Simulation summary

- copper zirconium sulfide (Cu4ZrS4) (space group P-42m): HSE06+D3 magnetic moment 0.00 μB/atom
- Ba-Ir compound Ba2Ir (space group P4_2/mnm): PBE magnetic moment 0.19 μB/atom
- WTeSe (space group P-3m1): r2SCAN+D4 magnetic moment 0.00 μB/atom
- lanthanum platinum phosphide (LaPtP) (space group P6_3/mmc): r2SCAN magnetic moment 0.00 μB/atom
- TaS2Cl2 (space group C2/m): HSE06+D3 magnetic moment 0.00 μB/atom
- VCoSb (space group F-43m): r2SCAN magnetic moment 0.33 μB/atom [measured: saturation moment per atom = 0.06 μB (C1_b half-Heusler)]
- Hg3Te2Br2 (space group I2_13): r2SCAN+rVV10 magnetic moment 0.00 μB/atom
- Au-In-Ga-Al compound Au2In4GaAl (space group Amm2): r2SCAN magnetic moment 0.00 μB/atom